Relaxed structures from a DFT study of interstitial O near the interface of amorphous ZrO2 on amorphous Al2O3

They can include metastable forms and reference structures, such as a clean host or a free molecule. Learned potentials proposed many of the starting structures, and made any amorphous part.

A periodic cell (Al52O159Zr40), relaxed in r2SCAN:
251
Lattice="11 0 0 0 11 0 0 0 23.5601" pbc="T T T"
O 0.71 4.521 0.104
Zr 0.012 6.548 0.192
Zr 1.048 9.464 0.347
Zr 4.603 2.271 0.431
O 9.601 3.087 0.524
O 3.889 5.281 0.457
O 7.013 7.204 0.54
O 2.269 0.138 0.571
Zr 8.1 1.795 0.819
O 9.935 8.251 1.006
Zr 7.961 8.891 1.034
Zr 4.464 10.075 1.147
O 8.547 10.929 1.382
O 1.326 7.609 1.507
O 4.348 7.651 1.485
O 7.426 4.931 1.607
O 0.829 1.946 1.651
O 6.271 9.807 1.803
O 4.323 1.039 1.996
Zr 5.391 5.712 1.977
O 4.981 3.613 2.069
O 10.157 5.783 2.099
Zr 10.986 3.796 2.169
O 0.586 9.947 2.325
O 6.931 1.588 2.579
O 3.209 9.813 2.738
Zr 1.986 0.576 2.77
O 1.629 4.324 3.037
Zr 10.629 8.141 2.969
O 8.475 8.946 3.101
Zr 2.953 7.846 3.263
Zr 8.332 5.335 3.405
O 3.932 6.061 3.421
O 6.663 6.675 3.386
Zr 7.436 10.77 3.463
Zr 5.176 2.307 3.634
O 9.524 3.595 3.631
O 1.19 7.043 3.999
O 3.264 1.562 4.11
O 9.066 0.729 4.219
O 6.96 3.917 4.227
O 9.42 6.969 4.359
O 0.947 0.752 4.495
O 6.059 9.57 4.466
Zr 2.694 4.862 4.62
O 4.426 3.824 4.764
Zr 7.478 7.938 4.883
O 10.935 9.024 4.877
Zr 8.352 2.503 5.064
O 3.435 8.333 5.141
O 6.499 1.429 5.154
O 1.727 3.341 5.63
Zr 10.386 10.828 5.553
O 7.55 5.981 5.714
O 8.481 9.625 5.681
Zr 0.104 7.14 5.836
Zr 2.34 1.38 5.995
Zr 5.864 4.729 6.016
Zr 4.779 9.418 6.147
O 1.692 5.846 6.151
O 4.181 0.392 6.273
O 10.04 1.966 6.311
O 10.22 5.367 6.437
O 4.209 5.881 6.489
O 6.465 8.268 6.638
O 7.75 3.499 6.733
O 1.323 10.828 6.786
O 4.907 3.219 7.213
Zr 0.715 4.118 7.24
O 1.047 8.03 7.413
Zr 5.774 1.356 7.464
O 7.793 0.76 7.639
Zr 8.473 5.331 7.601
Zr 7.854 9.543 7.644
O 9.944 10.426 7.594
Zr 2.904 6.864 7.696
O 1.597 2.331 7.916
O 8.982 7.523 7.862
O 5.835 10.295 7.949
O 6.423 5.291 8.008
O 3.72 8.73 7.958
Zr 9.524 1.596 8.276
O 10.001 3.74 8.442
O 1.551 5.436 8.549
Zr 0.75 9.83 8.454
O 3.97 0.971 8.854
Zr 5.093 4.185 9.045
O 6.175 2.378 9.257
O 4.103 6.047 9.43
O 0.015 0.741 9.523
Zr 4.31 10.031 9.534
O 8.599 5.588 9.63
O 8.458 9.486 9.628
Zr 2.251 1.759 9.78
O 3.209 3.643 9.781
O 2.191 10.408 9.838
Zr 9.425 7.502 9.955
O 8.93 2.175 10.145
O 0.072 8.702 10.057
O 5.815 8.491 10.151
O 2.301 7.411 10.276
Zr 2.119 5.339 10.504
O 0.814 3.717 10.648
Zr 9.61 4.066 10.639
O 5.787 10.956 10.712
O 5.606 4.048 11.087
O 10.653 6.084 11.105
Zr 4.507 7.266 11.078
Zr 5.651 1.893 11.159
Zr 7.264 9.666 11.235
O 3.713 1.622 11.436
Zr 10.171 0.845 11.464
O 3.696 9.107 11.464
O 8.413 7.877 11.631
Zr 1.575 8.954 11.569
O 1.291 1.432 11.759
O 8.182 0.397 11.979
O 8.254 4.466 12.183
O 3.257 5.922 12.202
O 6.17 6.561 12.234
O 10.181 2.721 12.288
Al 6.527 4.827 12.311
O 10.946 10.108 12.303
Al 0.889 3.166 12.368
Al 2.752 1.225 12.896
Al 10.78 6.293 12.876
O 6.481 2.159 12.989
O 1.149 7.465 13.028
Al 7.539 7.366 13.144
O 0.691 4.788 13.205
O 6.946 9.12 13.209
O 2.124 10.476 13.404
O 2.241 2.906 13.534
Al 8.118 1.37 13.555
O 9.111 6.342 13.705
O 4.288 0.632 13.768
Al 2.754 6.604 13.798
O 9.812 0.748 13.879
O 6.618 4.621 14.078
O 3.576 8.197 14.136
Al 0.322 10.69 14.053
Al 8.41 4.571 14.157
Al 5.622 1.538 14.419
Al 3.605 10.026 14.411
O 8.658 2.843 14.492
O 4.38 5.851 14.661
O 7.028 0.487 14.759
Al 1.529 4.107 14.819
O 6.769 7.313 14.916
Al 6.855 9.717 14.87
O 0.867 1.217 15.056
Al 10.237 2.137 15.095
O 1.946 5.845 15.239
Al 4.914 7.521 15.174
Al 5.388 4.599 15.324
O 10.81 9.66 15.391
O 10.844 3.849 15.494
O 5.185 9.502 15.47
O 5.207 2.785 15.612
O 8.231 9.182 15.838
O 3.121 10.876 15.916
O 8.431 5.217 15.974
O 2.396 3.23 16.148
Al 8.205 7.304 16.07
Al 2.2 1.382 16.185
O 9.976 7.079 16.374
O 9.677 1.238 16.518
Al 9.323 10.438 16.546
Al 10.252 5.198 16.616
Al 0.032 8.461 16.656
O 4.286 7.337 16.83
Al 2.282 6.264 16.971
O 5.848 4.896 17.061
Al 4.326 10.306 17.172
O 1.605 7.924 17.265
Al 5.51 2.377 17.379
Al 7.634 4.676 17.509
O 5.342 0.689 17.579
O 7.248 2.858 17.56
O 0.724 5.525 17.556
O 7.344 7.162 17.646
O 8.018 0.014 17.783
Al 8.54 1.686 17.752
O 10.343 9.69 17.817
O 2.473 1.584 17.894
Al 2.505 3.419 17.946
Al 5.595 7.608 17.964
O 9.572 4.384 18.11
O 3.183 5.178 18.07
O 5.47 9.318 18.211
O 2.881 10.089 18.307
O 4.387 3.157 18.586
Al 4.888 4.97 18.626
Al 2.076 8.658 18.79
Al 6.801 10.321 18.82
O 1.136 3.556 19.132
Al 0.133 5.066 19.23
O 9.155 2.071 19.33
O 7.602 5.14 19.253
O 5.337 6.572 19.328
Al 2.658 0.552 19.366
Al 7.999 7.007 19.413
Al 10.675 10.37 19.426
O 9.729 6.882 19.621
O 7.629 8.912 19.617
O 0.833 0.64 19.699
Al 8.793 3.856 19.773
O 0.684 8.978 19.849
O 3.1 7.845 19.94
O 1.087 6.241 20.249
O 6.699 0.459 20.262
Al 0.94 2.306 20.376
O 5.297 4.44 20.438
O 2.694 2.011 20.468
O 3.876 10.733 20.483
Al 3.921 3.228 20.578
Al 10.968 7.562 20.616
O 9.443 10.79 20.592
Al 8.256 1.29 20.701
O 10.227 4.258 20.741
O 7.796 3.043 21.025
Al 2.678 6.351 21.006
Al 3.984 8.973 21.011
Al 5.76 6.087 21.106
O 7.262 7.027 21.125
O 2.936 4.559 21.341
Al 7.205 8.764 21.317
Al 5.266 0.345 21.414
O 5.021 2.249 21.6
O 5.599 9.394 21.618
Al 6.348 3.472 21.827
O 4.343 6.997 21.847
O 0.392 2.401 22.087
O 2.575 9.249 22.193
O 10.987 8.029 22.325
Al 9.448 10.641 22.347
O 8.404 1.039 22.483
Al 10.307 3.858 22.549
O 6.418 5.092 22.521
O 8.295 9.323 22.579
O 2.042 6.424 22.769
O 9.376 5.49 22.958
Al 2.475 4.537 23.107
O 10.985 10.968 23.091
O 5.015 0.349 23.202
O 2.721 2.764 23.427
O 3.169 8.803 23.449
Al 1.222 1.519 23.479
O 6.536 2.728 23.503
Al 7.719 5.686 23.544
Al 3.603 6.987 23.524

A periodic cell (Al52O159Zr40), relaxed in r2SCAN:
251
Lattice="11 0 0 0 11 0 0 0 23.5601" pbc="T T T"
Al 3.272 7.169 0.049
O 0.724 4.473 0.092
Zr 0.037 6.528 0.164
Zr 1.03 9.469 0.288
Zr 4.693 2.287 0.442
O 9.652 3.039 0.499
O 3.742 5.47 0.539
O 7.012 7.202 0.562
Zr 8.145 1.755 0.81
O 2.511 10.92 0.756
Zr 4.509 9.935 1.032
O 10.054 8.197 1.077
Zr 8.026 8.854 1.105
O 1.641 7.541 1.222
O 4.351 7.81 1.404
O 8.52 10.904 1.467
O 0.986 1.915 1.603
O 7.465 4.963 1.612
O 6.307 9.767 1.808
Zr 5.363 5.828 1.877
O 4.359 1.149 2.017
O 5.033 3.723 1.994
O 10.251 5.774 2.112
Zr 10.998 3.793 2.167
O 0.818 9.743 2.413
O 6.975 1.651 2.582
Zr 2.114 0.612 2.845
O 3.409 9.924 2.761
O 1.624 4.28 3.071
Zr 10.682 8.052 3.067
O 8.506 8.938 3.15
Zr 2.954 7.975 3.228
Zr 8.297 5.318 3.417
O 3.927 6.19 3.357
O 6.663 6.692 3.388
Zr 7.399 10.795 3.42
Zr 5.194 2.432 3.598
O 9.5 3.551 3.578
O 1.277 7.01 3.877
O 3.314 1.624 4.164
O 6.955 3.92 4.245
O 9.045 0.681 4.266
O 9.412 6.939 4.395
O 0.982 0.763 4.494
O 6.093 9.585 4.502
Zr 2.636 5.051 4.59
O 4.402 3.976 4.672
Zr 7.476 7.947 4.896
O 10.965 8.954 4.972
O 6.466 1.456 5.143
Zr 8.357 2.483 5.053
O 3.423 8.416 5.141
Zr 10.422 10.806 5.561
O 1.829 3.433 5.655
O 7.527 5.979 5.728
O 8.559 9.553 5.727
Zr 2.35 1.438 6.023
Zr 5.803 4.79 5.991
Zr 10.862 7.156 6.103
O 1.572 5.951 6.178
Zr 4.769 9.45 6.156
O 4.154 0.421 6.306
O 10.062 1.974 6.293
O 10.172 5.165 6.298
O 4.143 5.945 6.457
O 7.715 3.441 6.743
O 6.492 8.311 6.683
O 1.314 10.87 6.797
O 4.852 3.269 7.175
Zr 0.732 4.139 7.211
Zr 5.767 1.432 7.415
O 1.084 8.107 7.478
O 7.8 0.807 7.6
Zr 8.482 5.232 7.562
Zr 7.811 9.692 7.605
O 9.944 10.476 7.619
Zr 2.857 6.923 7.702
O 9.386 7.301 7.687
O 1.584 2.344 7.92
O 5.827 10.379 7.94
O 6.413 5.308 7.982
O 3.749 8.765 7.978
Zr 9.557 1.626 8.261
O 10.009 3.745 8.448
Zr 0.765 9.886 8.484
O 1.525 5.463 8.558
O 3.985 1.028 8.892
Zr 5.083 4.223 9.027
O 6.182 2.429 9.211
O 4.091 6.073 9.425
O 0.029 0.775 9.537
O 8.408 9.292 9.51
Zr 4.321 10.072 9.547
O 8.585 5.587 9.596
Zr 2.247 1.793 9.799
O 3.209 3.664 9.787
Zr 9.484 7.447 9.927
O 2.205 10.446 9.853
O 8.925 2.172 10.135
O 0.066 8.731 10.071
O 5.8 8.514 10.157
O 2.296 7.43 10.29
Zr 2.113 5.351 10.505
O 0.824 3.71 10.65
Zr 9.607 4.054 10.63
O 5.846 10.971 10.694
Zr 5.633 1.91 11.11
O 5.603 4.066 11.065
O 10.672 6.071 11.096
Zr 4.494 7.285 11.078
Zr 7.293 9.624 11.203
Zr 10.194 0.852 11.475
O 3.714 1.621 11.461
O 3.697 9.133 11.468
O 8.471 7.858 11.613
Zr 1.578 8.964 11.591
O 1.296 1.44 11.778
O 8.226 0.343 11.948
O 8.253 4.467 12.155
O 3.262 5.925 12.199
O 6.186 6.577 12.208
O 10.18 2.733 12.282
Al 6.53 4.845 12.28
O 10.951 10.11 12.311
Al 0.891 3.175 12.378
Al 2.75 1.226 12.921
O 6.48 2.117 12.941
Al 10.788 6.288 12.875
O 1.148 7.464 13.029
Al 7.566 7.356 13.129
O 0.703 4.793 13.206
O 6.969 9.107 13.175
O 2.119 10.469 13.404
Al 8.117 1.345 13.526
O 2.234 2.904 13.552
O 9.122 6.322 13.69
O 4.26 0.636 13.816
Al 2.762 6.591 13.804
O 9.82 0.747 13.867
O 6.624 4.629 14.042
Al 8.411 4.558 14.136
O 3.564 8.189 14.135
Al 0.323 10.678 14.069
Al 5.626 1.533 14.404
Al 3.59 10.012 14.424
O 8.645 2.827 14.468
O 7.031 0.47 14.726
O 4.39 5.868 14.655
Al 1.537 4.083 14.842
Al 6.856 9.7 14.845
O 6.78 7.316 14.905
O 0.856 1.196 15.082
Al 10.223 2.122 15.096
O 1.961 5.825 15.246
Al 4.916 7.535 15.18
Al 5.403 4.616 15.299
O 5.186 9.489 15.442
O 10.813 9.639 15.401
O 10.835 3.831 15.477
O 5.215 2.82 15.556
O 8.226 9.175 15.829
O 3.059 10.79 15.941
O 8.425 5.207 15.957
Al 8.196 7.306 16.085
Al 2.187 1.327 16.227
O 2.392 3.183 16.169
O 9.971 7.075 16.381
O 9.636 1.214 16.506
Al 9.321 10.413 16.544
Al 10.239 5.184 16.594
Al 0.047 8.447 16.682
O 4.3 7.351 16.842
Al 2.27 6.249 16.984
O 5.848 4.88 17.05
Al 4.333 10.296 17.167
Al 5.491 2.403 17.323
O 1.616 7.912 17.326
O 5.28 0.731 17.429
O 7.236 2.835 17.526
Al 7.637 4.64 17.485
O 0.715 5.497 17.52
Al 8.499 1.645 17.748
O 7.336 7.16 17.664
O 10.338 9.682 17.822
O 8.013 10.965 17.81
O 2.466 1.539 17.937
Al 2.52 3.381 17.958
Al 5.591 7.617 17.995
O 9.569 4.355 18.084
O 3.184 5.165 18.071
O 5.521 9.341 18.193
O 2.947 10.068 18.366
O 4.393 3.15 18.584
Al 4.898 4.963 18.624
Al 2.11 8.656 18.858
Al 6.872 10.226 18.893
O 1.13 3.536 19.113
Al 0.13 5.049 19.195
O 7.596 5.1 19.223
O 9.113 2.049 19.323
O 5.296 6.565 19.349
Al 2.678 0.494 19.44
Al 7.986 6.94 19.436
Al 10.668 10.358 19.431
O 9.72 6.848 19.62
O 0.837 0.611 19.732
O 7.626 8.824 19.701
Al 8.798 3.837 19.756
O 0.668 8.973 19.85
O 1.12 6.238 20.132
O 3.051 7.919 20.118
O 6.669 0.426 20.254
Al 0.966 2.286 20.342
O 5.355 4.405 20.438
O 2.718 1.999 20.471
Al 3.965 3.199 20.576
Al 10.985 7.526 20.583
O 9.413 10.767 20.579
Al 8.227 1.271 20.708
O 10.22 4.288 20.713
O 3.777 10.633 20.692
Al 2.694 6.319 20.957
O 7.854 3.046 21.074
Al 5.689 6.054 21.168
O 7.245 6.911 21.163
O 2.984 4.542 21.302
Al 3.939 8.885 21.346
Al 7.178 8.641 21.397
Al 5.261 0.284 21.456
O 5.058 2.219 21.604
O 5.628 9.359 21.712
Al 6.374 3.458 21.835
O 4.309 6.942 21.899
O 0.364 2.426 22.029
O 0.005 8.012 22.29
Al 9.357 10.545 22.319
O 8.318 0.947 22.48
Al 10.275 3.874 22.514
O 6.336 5.056 22.606
O 1.939 6.357 22.616
O 8.292 9.2 22.621
O 2.146 0.321 22.961
O 9.367 5.476 22.958
O 3.092 8.899 22.974
Al 2.514 4.629 23.08
O 5.106 0.355 23.247
O 10.712 10.762 23.306
Al 1.338 1.875 23.409
O 2.831 2.898 23.426
O 6.612 2.72 23.507
Al 7.704 5.681 23.536

A periodic cell (Al52O159Zr40), relaxed in r2SCAN:
251
Lattice="11 0 0 0 11 0 0 0 23.5601" pbc="T T T"
O 0.703 4.461 0.149
Zr 0.019 6.508 0.171
Al 3.256 7.062 0.173
Zr 1.134 9.42 0.331
Zr 4.611 2.216 0.462
O 9.586 3.053 0.542
O 7.116 7.216 0.488
O 2.334 0.089 0.568
O 3.724 5.34 0.579
Zr 8.091 1.762 0.838
O 10.094 8.228 1.054
Zr 8.047 8.873 1.076
Zr 4.489 9.931 1.085
O 1.661 7.498 1.293
O 8.581 10.906 1.411
O 4.388 7.692 1.48
O 0.869 1.893 1.644
O 7.432 4.94 1.594
O 6.314 9.748 1.798
Zr 5.353 5.729 1.918
O 4.311 1.022 2.019
O 4.992 3.612 2.032
O 10.215 5.804 2.109
Zr 0.013 3.744 2.165
O 0.771 9.768 2.362
O 6.929 1.56 2.594
O 3.342 9.816 2.749
Zr 2.075 0.545 2.758
O 1.622 4.281 3.078
Zr 10.664 8.028 3.053
O 8.518 8.911 3.124
Zr 2.99 7.878 3.298
Zr 8.309 5.308 3.396
O 3.953 6.084 3.421
O 6.665 6.673 3.372
Zr 7.43 10.738 3.473
Zr 5.171 2.325 3.623
O 9.499 3.563 3.582
O 1.254 7.023 3.932
O 3.281 1.557 4.127
O 9.078 0.719 4.192
O 6.949 3.897 4.219
O 9.4 6.926 4.391
O 0.973 0.716 4.463
O 6.049 9.528 4.469
Zr 2.656 4.947 4.629
O 4.402 3.857 4.723
Zr 7.468 7.913 4.882
Zr 8.357 2.48 5.035
O 10.909 8.944 4.958
O 6.492 1.407 5.158
O 3.436 8.333 5.206
Zr 10.408 10.814 5.524
O 8.463 9.665 5.634
O 1.794 3.369 5.66
O 7.523 5.957 5.708
Zr 2.338 1.384 5.982
Zr 5.826 4.729 5.99
Zr 10.904 7.131 6.067
O 1.599 5.897 6.175
Zr 4.785 9.433 6.167
O 4.16 0.401 6.293
O 10.037 1.946 6.286
O 10.19 5.158 6.298
O 4.158 5.875 6.466
O 7.706 3.443 6.722
O 6.515 8.291 6.673
O 1.305 10.839 6.775
O 4.861 3.243 7.202
Zr 0.734 4.117 7.234
Zr 5.765 1.413 7.449
Zr 8.49 5.241 7.546
O 1.099 8.08 7.453
O 9.37 7.325 7.642
Zr 7.825 9.684 7.582
O 9.934 10.442 7.58
O 7.795 0.799 7.658
Zr 2.882 6.901 7.678
O 1.561 2.309 7.929
O 5.834 10.349 7.93
O 6.426 5.293 7.978
O 3.764 8.742 7.983
Zr 9.562 1.609 8.266
O 10.002 3.737 8.436
Zr 0.755 9.863 8.464
O 1.537 5.46 8.557
O 3.997 1.014 8.88
Zr 5.091 4.224 9.034
O 6.188 2.429 9.23
O 4.094 6.07 9.43
O 0.001 0.73 9.534
O 8.405 9.295 9.5
Zr 4.32 10.059 9.548
O 8.597 5.597 9.576
Zr 2.258 1.782 9.791
O 3.21 3.653 9.787
O 2.202 10.439 9.828
Zr 9.474 7.457 9.918
O 8.94 2.18 10.137
O 0.067 8.719 10.057
O 5.799 8.514 10.162
O 2.296 7.429 10.3
Zr 2.119 5.356 10.507
O 0.816 3.729 10.645
Zr 9.607 4.067 10.629
O 5.846 10.973 10.679
Zr 5.643 1.909 11.126
O 5.597 4.067 11.075
O 10.661 6.083 11.096
Zr 4.491 7.288 11.083
Zr 7.294 9.633 11.195
Zr 10.185 0.866 11.477
O 3.724 1.597 11.459
O 3.694 9.141 11.463
O 8.468 7.867 11.609
Zr 1.576 8.973 11.584
O 1.296 1.453 11.76
O 8.209 0.365 11.943
O 8.251 4.478 12.146
O 3.26 5.937 12.21
O 6.184 6.586 12.205
O 10.184 2.748 12.287
Al 6.529 4.854 12.282
O 10.945 10.119 12.303
Al 0.892 3.191 12.371
Al 2.744 1.241 12.917
Al 10.785 6.308 12.871
O 6.469 2.134 12.959
O 1.143 7.484 13.023
Al 7.56 7.37 13.129
O 0.705 4.815 13.206
O 6.962 9.12 13.169
O 2.115 10.485 13.402
Al 8.107 1.361 13.53
O 2.239 2.929 13.532
O 9.121 6.337 13.688
Al 2.759 6.62 13.81
O 4.232 0.669 13.861
O 9.807 0.752 13.863
O 6.63 4.661 14.044
Al 8.414 4.582 14.137
O 3.553 8.216 14.144
Al 0.319 10.689 14.06
Al 5.617 1.553 14.429
Al 3.573 10.03 14.449
O 8.647 2.849 14.46
O 7.026 0.487 14.728
O 4.387 5.905 14.66
Al 1.539 4.127 14.831
Al 6.845 9.718 14.839
O 6.777 7.334 14.91
O 0.852 1.228 15.041
Al 10.22 2.145 15.088
Al 4.912 7.569 15.19
Al 5.405 4.658 15.297
O 1.953 5.878 15.259
O 5.181 9.505 15.444
O 10.831 9.658 15.409
O 5.207 2.872 15.535
O 10.84 3.858 15.484
O 8.223 9.192 15.808
O 8.431 5.235 15.96
O 3.019 10.775 15.975
O 2.416 3.228 16.131
Al 8.201 7.331 16.084
Al 2.19 1.365 16.169
O 9.975 7.115 16.383
O 9.614 1.226 16.486
Al 9.32 10.424 16.513
Al 10.244 5.22 16.593
Al 0.071 8.476 16.714
O 4.307 7.384 16.859
Al 2.277 6.322 17.008
O 5.847 4.914 17.056
Al 4.319 10.34 17.209
O 5.268 0.776 17.332
Al 5.475 2.446 17.293
O 1.648 7.992 17.411
O 7.225 2.859 17.48
Al 7.639 4.655 17.484
O 0.703 5.589 17.522
Al 8.458 1.644 17.718
O 7.35 7.172 17.676
O 10.294 9.693 17.809
O 7.997 10.961 17.805
O 2.378 1.584 17.87
Al 2.498 3.42 17.933
Al 5.601 7.636 18.009
O 9.57 4.391 18.095
O 3.18 5.204 18.068
O 5.533 9.368 18.226
O 2.995 10.156 18.481
O 4.372 3.166 18.554
Al 4.882 4.978 18.624
Al 6.923 10.191 18.926
Al 2.132 8.74 18.986
O 1.125 3.629 19.07
Al 0.103 5.117 19.181
O 7.591 5.087 19.238
O 9.023 2.053 19.3
Al 2.36 0.595 19.368
O 5.311 6.575 19.367
Al 8.01 6.915 19.439
Al 10.582 10.405 19.403
O 0.572 0.824 19.573
O 9.748 6.76 19.666
O 7.704 8.802 19.714
Al 8.788 3.813 19.766
O 0.584 9.009 19.826
O 1.103 6.23 20.198
O 3.033 7.895 20.223
O 6.673 0.391 20.286
O 2.629 2.059 20.373
Al 0.831 2.452 20.362
O 5.317 4.39 20.443
Al 3.93 3.172 20.554
Al 10.995 7.551 20.606
O 9.379 10.784 20.604
Al 8.223 1.274 20.724
O 10.284 4.1 20.722
Al 2.668 6.269 21.021
O 3.855 10.426 20.972
O 2.406 10.642 20.982
O 7.815 3.039 21.083
Al 5.728 6.027 21.166
O 7.286 6.897 21.166
O 2.961 4.493 21.353
Al 7.3 8.627 21.429
Al 5.356 0.259 21.547
Al 4.044 8.68 21.502
O 5.015 2.163 21.585
O 5.726 9.303 21.746
Al 6.33 3.425 21.847
O 4.342 6.88 21.958
O 0.408 2.365 22.12
O 0.08 8.034 22.316
Al 9.488 10.631 22.356
O 8.384 0.987 22.506
Al 10.311 3.792 22.578
O 6.358 5.034 22.593
O 8.436 9.243 22.614
O 1.948 6.307 22.686
O 9.396 5.444 22.923
Al 2.469 4.493 23.12
O 3.161 8.834 23.124
O 0.026 10.929 23.11
O 5.175 0.323 23.304
O 2.745 2.72 23.422
Al 1.267 1.459 23.456
O 6.537 2.685 23.509
Al 7.728 5.657 23.517
